First-principles data

1. In1 Na1 O4 Si1 (I4̄, No. 82): TASK calculated band gap 4.88 eV
2. BaPt3Ni2 (P6/mmm): GGA-PBEsol (remark: without LO-TO splitting) highest phonon wavenumber at q = 0 (without LO–TO splitting) 267 cm^-1